bare Ni(111) substrate, ordered monolayer of the thiol C6HF5S (R-SH → RS* + ½ H2, R = pentafluorophenyl), molecules packed at 3.85 per nm², 2 to a cell | optB88-vdW on rev-vdW-DF2 geometries (remark: not checked against measurements; uncertain by about 0.2 μB) | change in slab spin moment due to the molecular overlayer (ferromagnetic state): -0.4 μB per molecule